Simulation summary

Crystal & Case & Theory & Remark & Result \\
\hline
V_O + H near the interface of a-HfO$_2$ on a-InGa$_3$Zn$_2$O$_8$ & z = 2.0 Å into amorphous HfO$_2$, with z = 0 at interface 1 & r2SCAN meta-GGA & one site in one model; includes a wider rearrangement of the stack; a lower structure may be missing; the passivant doesn't stay bonded at the defect; not checked against measurements & binding energy relative to interstitial H 3.8 Å into amorphous HfO$_2$, bound positive, Fermi level at the amorphous InGa$_3$Zn$_2$O$_8$ valence band edge 0.54 eV; binding energy relative to interstitial H 3.8 Å into amorphous HfO$_2$, bound positive, Fermi level at the amorphous InGa$_3$Zn$_2$O$_8$ conduction band edge 0.54 eV \\
an O vacancy with added H near the interface of amorphous HfO2 on amorphous SiO2 & 1.2 Å into the amorphous HfO2 from interface 1 & HSE06 hybrid DFT & one site in one model; includes a wider rearrangement of the stack; its rebonding leaves an atom further out short of a bond; its depth differs with its charge; not checked against measurements & E$_B$, positive when bound, relative to interstitial H 3.8 Å deep in amorphous HfO$_2$, E$_F$ = E$_{CBM}$ of amorphous HfO$_2$ 0.28 eV \\